{"compound": "NiCuTe", "space_group": "F-43m", "system": "(110) surface, 4.1 Å film", "method": "LDA", "density of states within about 0.2 eV of the Fermi level [states/eV per atom]": 1.136}